crystal  space group  system  method  remark  defect formation enthalpy ΔH_f [eV]
SnSiGe2  #160  Ge_Sn (q = 0) (site 2 of 2), 32-atom cell, μ_i = μ_i(pure element)  SevenNet-l3i5 (machine-learned potential)  -  -0.1
InGaSc2N4  #156  Sc_i (q = 0), 32-atom cell, μ_i = μ_i(pure element)  DFT-PBEsol  doubtful: it includes the strain energy of another functional's geometry  2.1
Mg6As2BiSb  #5  Vac_As (q = 0) (site 1 of 2), 30-atom cell, μ_i = μ_i(pure element)  MACE-MPA-0+D3(BJ) (machine-learned potential)  -  2.7
K2TaNbO6  #123  Vac_O (q = 0) (next to 2 Ta), 40-atom cell, μ_i = μ_i(pure element)  MACE-MPA-0 (machine-learned potential)  -  5.0
AlN  R-3m  neutral Al vacancy, under +0.8% of biaxial strain in the (111) plane, 32-atom cell, N-rich  PBE+D3(BJ)  doubtful: it includes the strain energy of another functional's geometry  5.4
ScInAl2O6  #146  Vac_Al (q = 0) (site 2 of 2), 40-atom cell, μ_i = μ_i(pure element)  SevenNet-0 (machine-learned potential)  -  11.3
Ba2ScTaO6  #123  Sc_Ba (q = 0), 30-atom cell, μ_i = μ_i(pure element)  DFT (LDA)  doubtful: it includes the strain energy of another functional's geometry  1.2
AgAl3  P-1  neutral Al-on-Ag antisite, 32-atom cell, Ag-rich  PET-OMAD-S (machine-learned potential)  -  0.3